Simulation summary

Formula & Space group & System & Method & Remark & Ca 2p BE shift referenced to the calcium-on-gallium defect with charge -1 [eV] & Initial-state component of the Ca 2p XPS chemical shift, referenced to calcium substituting for gallium in the -1 charge state [eV] & Final-state contribution to the Ca 2p core-level shift relative to Ca on the Ga site in charge state -1 [eV] \\
\hline
wurtzite GaN & P63mc & Ca on Ga's site next to interstitial H, charge 0, atom: Ca with 4 N at 2.22 to 2.28 Å, part of the defect & r2SCAN ΔSCF & such values missed their lab check, which had only other elements & 1.09 & 1.08 & 0.01 \\